Simulation summary

[DFT-r2SCAN] amorphous In-Ga oxide (In:Ga = 1:1), O atom (bonded to 2 In and 1 Ga; 3.58 Å from the defect) at an O vacancy (charge +2; the missing O was bonded to 2 In and 1 Ga; nearest metals In at 2.1 Å, In at 2.7 Å, Ga at 3.0 Å, Ga at 3.0 Å and Ga at 3.2 Å) (remark: not checked against measurements; a learned potential made the glass; includes a lasting rearrangement of the glass; without the cell's charged background, about 0.2 eV higher per unit of positive charge; with the core hole its sign may differ): initial-state O 1s binding energy relative to the average for oxygen in the defect-free film = -0.96 eV, change in the atom's initial-state O 1s binding energy on introducing the defect = -0.31 eV
[DFT-r2SCAN] amorphous In-Zn oxide (In:Zn = 1:5), O atom (bonded to 4 Zn; 2.77 Å from the defect) at interstitial H (charge -1; as H on metal; nearest metals Zn at 1.7 Å, In at 1.9 Å, In at 2.8 Å, Zn at 2.8 Å and Zn at 2.9 Å) (remark: not checked against measurements; a learned potential made the glass; usually not the lowest form at this charge; without the cell's charged background, about 0.2 eV higher per unit of positive charge; with the core hole its sign may differ): initial-state O 1s binding energy relative to the average for oxygen in the defect-free film = -0.29 eV, change in the atom's initial-state O 1s binding energy on introducing the defect = -0.18 eV
[DFT-r2SCAN] a-GaZnO (Ga:Zn = 1:1), O atom (bonded to 2 Ga and 2 Zn; 3.59 Å from the defect) at an O vacancy holding one H (charge -1; as H on metal; the missing O was bonded to 2 Ga and 1 Zn; nearest metals Zn at 1.7 Å, Ga at 1.9 Å, Zn at 2.5 Å, Zn at 3.0 Å and Ga at 3.1 Å) (remark: not checked against measurements; a learned potential made the glass; metals trap two of the electrons; includes a lasting rearrangement of the glass; without the cell's charged background, about 0.2 eV higher per unit of positive charge; with the core hole its sign may differ): initial-state O 1s binding energy relative to the average for oxygen in the defect-free film = 0.38 eV, change in the atom's initial-state O 1s binding energy on introducing the defect = -0.08 eV
[DFT-r2SCAN] amorphous In-Ga-Zn oxide (In:Ga:Zn = 10:1:1), O atom (bonded to 3 In; 3.02 Å from the defect) at an O vacancy holding one H (charge -1; as H on metal; the missing O was bonded to 3 In and 1 Ga; nearest metals In at 1.8 Å, Ga at 1.9 Å, In at 2.4 Å, In at 2.8 Å and In at 3.4 Å) (remark: not checked against measurements; a learned potential made the glass; it may ionize in a larger cell; metals trap two of the electrons, and in HSE06 such forms are almost never as stable as charge +1; without the cell's charged background, about 0.2 eV higher per unit of positive charge; with the core hole its sign may differ): initial-state O 1s binding energy relative to the average for oxygen in the defect-free film = -0.22 eV, change in the atom's initial-state O 1s binding energy on introducing the defect = 0.08 eV